DFT results

Calculations on BaSr3Ge2Se8 [Pm] with DFT (LDA) (remark: doubtful: it includes the strain energy of another functional's geometry) yield an energy of mixing from Ba2GeSe4 and Sr2GeSe4 in the P21/m structure of 9.804 meV/atom.